Calculations on the reaction W(C2H4)F5* → WF5* + C2H4* on W(110) with rev-vdW-DF2 (remark: the saddle is mainly another motion than the bond's breaking) yield a dTS(W-C), breaking bond of 3.27 Å, a magnitude of the TS imaginary frequency with the slab atoms held fixed of 62 cm-1, a net QTAIM charge on the adsorbate in the transition state of -1.96 e and a ZPE correction to the forward barrier of 0.00 eV.